GGA-PBE gives a (11-20) slab of rhombohedral ordered GaP0.25As0.75 (space group No. 160) (4.0 Å thick film) an E_vac − E_VBM of 5.31 eV.
PBEsol+D3 predicts that a 2D sheet of monoclinic ZnGeCl6 (space group No. 5) (number of layers: 2) has an E_vac − E_VBM of 7.46 eV.
GGA-PBE predicts that the (11-20) surface of Mn2STe (space group R3m) (4.2 Å film) has an E_vac − E_VBM of 4.48 eV.
GGA-PBEsol gives a (001) film of MgS (about 10 Å thick) an E_vac − E_VBM of 5.59 eV.
GGA-PBE predicts that a 2D sheet of ordered In0.375Ga0.625Se has an E_vac − E_VBM of 5.91 eV.
DFT-LDA gives a (11-20) slab of InGaNAs (≈7-Å-thick layer with the outermost As substituted by Sb, indices in the ordered crystal's lattice basis) an E_vac − E_VBM of 4.61 eV.
GGA-PBE predicts that a (001) slab of rock-salt ScN (space group No. 225) (9.0 Å thick film) has an E_vac − E_VBM of 3.54 eV.
GGA-PBEsol gives a (0001) slab of A-type Lu2O3 (space group No. 164) (5.7 Å thick film) an E_vac − E_VBM of 6.44 eV.
r²SCAN gives a (110) slab of tetragonal CsRbFCl (space group No. 99) (6.3 Å thick film) an E_vac − E_VBM of 6.10 eV.
r²SCAN gives the (11-20) surface of CuPt-ordered GaAlAs2 (space group R3m) (18.0 Å film) an E_vac − E_VBM of 5.38 eV.
HSE gives a (100) slab of orthorhombic ordered In0.5Al0.5P (space group No. 31) (8.0 Å thick film) an E_vac − E_VBM of 6.09 eV.
GGA-PBEsol predicts that the (10-10) surface of wurtzite AlN (space group P63mc) (10.8 Å film) has an E_vac − E_VBM of 5.72 eV. When AlN (P63mc) is measured, the ionisation energy is 9.5 eV (air-exposed epitaxial film, unchanged after sputter and anneal, synchrotron ARUPS).
GGA-PBEsol gives a (010) slab of monoclinic PbSn2O3 (space group No. 11) (5.9 Å thick film) an E_vac − E_VBM of 4.54 eV.
GGA-PBEsol predicts that a (11-20) slab of rhombohedral LiBiO3 (space group No. 167) (5.4 Å thick film) has an E_vac − E_VBM of 7.01 eV.
PBE+D4 gives a (0001) slab of alpha-quartz SiO2 (space group No. 154) (7.3 Å thick film) an E_vac − E_VBM of 8.48 eV. In the lab, SiO2 (amorphous) shows an ionisation energy of 9.4 eV.
DFT-LDA gives a 2D sheet of rhombohedral GeSb2Se2Te2 (space group No. 160) (1 layer thick) (remark: doubtful) an E_vac − E_VBM of 5.99 eV.